Computed values

Within SevenNet-0+D3(BJ) (machine-learned potential), Al2InN3 (No. 6) is found to have an enthalpy of formation of -1.0 eV/atom.
Se4Ta3 (No. 12) was studied in MACE-MPA-0 (machine-learned potential), where its enthalpy of formation equals -0.7 eV/atom.
Within DFT (PBE), an isolated sheet of Bi3Ge2Sb3Se12Sn (remark: doubtful: it includes the strain energy of another functional's geometry) is found to have an enthalpy of formation of -0.3 eV/atom.
Within optB88-vdW, ordered Ta0.6Nb0.4Si (No. 71) is found to have an enthalpy of formation of -0.1 eV/atom.